Compound  Space group  Functional  Remark  Volume [Å³ per atom]
GeSnO3  Pm-3m  MS2  -  12.8
MgCoO2  P3m1  MACE-MPA-0 (machine-learned potential)  not the ground state  12.3